Simulation summary

Within r2SCAN+rVV10, Ta₂NiS₄ (P3̄m1, no. 164) is found to have a magnetization M of 0.00 μB per atom.
Ca₂Cu(AsO₄)₂ (C2/m, no. 12) was studied in r2SCAN+U, where its magnetization M equals 0.00 μB per atom.